{"formula": "YPd3Ga2", "sg": "P6/mmm", "xc": "r2SCAN meta-GGA", "energy of formation [eV/atom]": -0.80}